Computed values

barium zinc pyrophosphate (P-1, No. 2), zinc self-interstitial (Zn_{i}), at the chemical potential limit most favorable to the defect / r2SCAN with HSE06 band edges (remark: further charges may be stable) / E_f(q = +1, EF = E_VBM): -0.08 eV
barium silver oxide (BaAg2O2) (I41/amd, No. 141), oxygen-site chlorine (ClO), assuming phase equilibrium with the bulk decomposition products / r2SCAN with HSE06 band edges (remark: further charges may be stable) / E_f(q = +1, EF = E_VBM): 0.65 eV
ferroelectric lithium niobate, niobium-site arsenic (AsNb), at the chemical potential limit most favorable to the defect / r2SCAN with HSE06 band edges / E_f(q = +4, EF = E_VBM): -3.61 eV / E_f(q = +3, EF = E_VBM): -2.19 eV / E_f(q = +2, EF = E_VBM): -0.81 eV / E_f(q = +1, EF = E_VBM): 0.18 eV / E_f(q = 0, EF = E_VBM): 1.46 eV / E_f(q = -1, EF = E_VBM): 5.38 eV
ZnBeTe2 (Pmn21), Ho on Zn's site, in the growth that favours it most / r2SCAN+rVV10 with HSE06 band edges / E_f(q = +1, EF = E_VBM): 1.06 eV / E_f(q = -1, EF = E_VBM): 4.48 eV / E_f(q = -2, EF = E_VBM): 7.07 eV